First-principles data

DD-r2SCAN predicts that an interstitial C atom in beta-Si<sub>3</sub>N<sub>4</sub> (in its lowest form at each charge) (remark: the supercell may bias an open shell's anisotropy; not checked against measurements) has a lowest principal value of the elastic dipole (positive if it expands the crystal) (charge 0) of 3.5 eV, a middle principal value of the elastic dipole (positive if it expands the crystal) (charge 0) of 8.4 eV and a highest principal value of the elastic dipole (positive if it expands the crystal) (charge 0) of 13.3 eV.